First-principles data

Q: What does LAK on r2SCAN geometries give for a Ga atom (bonded to 4 O at 1.83 to 1.90 Å) in amorphous InGaZnO4 (non-defective cell, melt-quench realization 7) (remark: such values missed their lab check; a learned potential made the glass)?
A: The quadrupole coupling C_Q of ⁷¹Ga is -14.4 MHz.